Calculated properties

Task: estimate the LAK on r2SCAN geometries result for I-doped SnO₂ (P42/mnm, 1.04% of O sites substituted, 5.7×10²⁰ cm⁻³) (neutral dopant superlattice, lattice fixed at the undoped r2SCAN value, C_s site, without SOC) (remark: not checked against measurements; another form is close in energy, and other methods may prefer it).
Answer: computed I p gap-level centroid, E − E_VBM 0.21 eV, computed I-p impurity band bottom relative to E_V 0.19 eV, computed top of the in-gap I p band, measured from the valence band maximum 0.24 eV, electron filling of the iodine p level in the bandgap 100 % and I localization of the in-gap I-p level 34 %